Crystal; Space group; System; Method; Remark; Result; observed
zinc-blende aluminum nitride; -; +1.5% uniaxial strain parallel to [001]; G0W0+BSE; -; real part of the complex refractive index at 589 nm with excitonic effects 2.182; unstrained AlN (P63mc): refractive index 2.15 (infrared)
LuVS₄; C2/c; cell parameters taken from LuNbS₄; r2SCAN; doubtful: the gap is so narrow that the bands may be crossed or inverted; calculated direct band gap 0.268 eV; -
HfZrRh6; P4/mmm; -; PBEsol; -; resistivity ρ at 300 K 11.6 uOhm cm; -
vanadium disulfide; R3m; -2.4% uniaxial strain parallel to [1-100]; rVV10; -; calculated VBM–CBM gap 0.00 eV; -